formula, space group, system, functional, change in volume [%]
AgLuMo2O8, "P-3m1, no. 164", 10 GPa, HSE06, -13.34
Ni2AsI, R3m, at 1 GPa, r²SCAN+rVV10, -2.381